PBEsol predicts that Ti3Nb2Ru5 (P2/m) has a density of states within about 0.4 eV of the Fermi level of 0.719 states/eV per atom.
PBE predicts that WNb2VO8 (Pmmm) has a density of states within about 0.4 eV of the Fermi level of 0.495 states/eV per atom, a spin polarisation near the Fermi level of 34.29 % and a largest spin moment on one atom of 1.648 μB.
PBE+D3(BJ) gives an antimony substitutional on niobium (Sb_Nb) in hexagonal NbS₂Se₂W (P6̄m2) (1-in-4 replacement) a density of states within about 0.4 eV of the Fermi level of 0.239 states/eV per atom.
SCAN gives cubic Au₄InY (F4̄3m) a density of states within about 0.4 eV of the Fermi level of 0.215 states/eV per atom.
PBEsol predicts that a carbon substitutional on nitrogen (C_N) in tetragonal CrN (I4/mmm) (1-in-16 replacement) has a density of states within about 0.4 eV of the Fermi level of 0.662 states/eV per atom, a spin polarisation near the Fermi level of -1.14 %, a net spin moment of the cell of 2.3 μB and a largest spin moment on one atom of 1.870 μB.
rSCAN gives orthorhombic ordered Zr₀.₅Ti₀.₅Si (Pmc2₁) a density of states within about 0.4 eV of the Fermi level of 0.353 states/eV per atom.
PBE predicts that Zn substituting for Cu in CuAu7 (Fm-3m) (1 in 4) has a density of states within about 0.4 eV of the Fermi level of 0.303 states/eV per atom.
rev-vdW-DF2 predicts that monoclinic Hf₄S₄SeTe₃ (Cm) has a density of states within about 0.4 eV of the Fermi level of 0.131 states/eV per atom.
PBEsol predicts that orthorhombic HfReTa (Imma) has a density of states within about 0.4 eV of the Fermi level of 0.490 states/eV per atom.
PBEsol gives layered LiTiO2 (R-3m) a density of states within about 0.4 eV of the Fermi level of 0.400 states/eV per atom.
SCAN predicts that Ga substituting for Si (4-fold site) in Si2CGe (Pmn21) (1 in 16) (remark: doubtful: it relaxed to a cell whose proportions differ from the given one's by over 8%) has a density of states within about 0.4 eV of the Fermi level of 0.097 states/eV per atom.
RPBE predicts that trigonal TaTiW₂ (P3̄m1) has a density of states within about 0.4 eV of the Fermi level of 1.023 states/eV per atom.
PBEsol gives hexagonal PRuZr a density of states within about 0.4 eV of the Fermi level of 0.528 states/eV per atom.
PBEsol predicts that TiMoN2 (P63/mmc) has a density of states within about 0.4 eV of the Fermi level of 0.521 states/eV per atom.
PBEsol predicts that rhombohedral CoNiO₂ (R3̄m) has a density of states within about 0.4 eV of the Fermi level of 0.647 states/eV per atom.
LDA predicts that a phosphorus substitutional on silicon (P_Si) (site 3 of 9) in monoclinic ordered Ge₀.₅Si₄.₅C (Pm) (1-in-18 replacement) has a density of states within about 0.4 eV of the Fermi level of 0.133 states/eV per atom.
r²SCAN gives a neutral tin vacancy (V_Sn) in CSnTi₂ MAX phase (P6₃/mmc) (+1.6% biaxial epitaxial strain on (0001) (ordered-phase indexing), 32-atom simulation cell) a density of states within about 0.4 eV of the Fermi level of 0.516 states/eV per atom.
SCAN predicts that a cadmium substitutional on aluminum (Cd_Al) (site 2 of 3) in hexagonal Al₅Mo (P6₃22) (1-in-30 replacement) has a density of states within about 0.4 eV of the Fermi level of 0.229 states/eV per atom.
rev-vdW-DF2 predicts that a neutral carbon-on-aluminum antisite defect (C_Al) in AlC₂Ta₃ MAX phase (calculated in a cell of 48 atoms) has a density of states within about 0.4 eV of the Fermi level of 0.246 states/eV per atom.
PBEsol predicts that Rb-site K in RbFe2As2 (I4/mmm, no. 139) (1 in 5) has a density of states within about 0.4 eV of the Fermi level of 0.779 states/eV per atom, a spin polarisation near the Fermi level of -54.35 %, a net spin moment of the cell of 7.029 μB and a largest spin moment on one atom of 1.196 μB.
r²SCAN predicts that a silicon substitutional on carbon (Si_C) (next to 3 Hf and 3 W) in trigonal Al₂C₂Hf₃W (P3m1) (doped with 12.5% silicon) has a density of states within about 0.4 eV of the Fermi level of 0.309 states/eV per atom.
PBE predicts that a bismuth substitutional on tin (Bi_Sn) in cubic SbSnV₆ (Pm3̄) (1-in-4 replacement) (remark: doubtful) has a density of states within about 0.4 eV of the Fermi level of 0.915 states/eV per atom.
optB88-vdW gives a neutral strontium vacancy (V_Sr) in cubic NbO₆Sr₂Ti (Fm3̄m) (calculated in a cell of 30 atoms) a density of states within about 0.4 eV of the Fermi level of 0.130 states/eV per atom.
PBEsol predicts that MoCrC2 (P63/mmc) has a density of states within about 0.4 eV of the Fermi level of 0.373 states/eV per atom.